* C at a (20-21)[1-210] STGB in hcp Ru, interstitial, 4.18 solute atoms per nm²: r²SCAN + Landauer transport (remark: this method missed its lab check on pure metals' clean boundaries; may not be converged) change in specific resistance relative to the clean grain boundary 0.048 fΩ m², area-specific resistance 0.514 fΩ m², average probability of electron reflection 43.6 %, areal Landauer conductance 0.8480 ×10¹⁵ S/m²
* W at the Σ13(431)[-111] symmetric tilt GB in bcc Mo, substituting for Mo, 3.95 solute atoms per nm²: LAK + Landauer transport (remark: the same calculation in r2SCAN missed its lab check on pure metals' clean boundaries; the solute hardly binds there; the solute's site lies off the boundary plane; may not be converged) change in specific resistance relative to the clean grain boundary 0.015 fΩ m², area-specific resistance 0.878 fΩ m², average probability of electron reflection 50.0 %, areal Landauer conductance 0.5694 ×10¹⁵ S/m²
* O at the Σ5 CSL twist boundary on the (001) plane of fcc Rh, substituting for Rh, 2.77 solute atoms per nm²: LAK + Landauer transport (remark: the same calculation in r2SCAN missed its lab check on pure metals' clean boundaries; the solute changed the boundary's structure; may not be converged) change in specific resistance relative to the clean grain boundary 0.115 fΩ m², area-specific resistance 0.490 fΩ m², average probability of electron reflection 54.0 %, areal Landauer conductance 1.103 ×10¹⁵ S/m²
* Zn at the Σ13 (320)[001] symmetric tilt grain boundary in fcc Cu, substituting for Cu, 4.34 solute atoms per nm²: PBEsol + Landauer transport (remark: the same calculation in r2SCAN missed its lab check on pure metals' clean boundaries; may not be converged) change in specific resistance relative to the clean grain boundary -0.004 fΩ m², area-specific resistance 0.112 fΩ m², average probability of electron reflection 11.6 %, areal Landauer conductance 1.032 ×10¹⁵ S/m²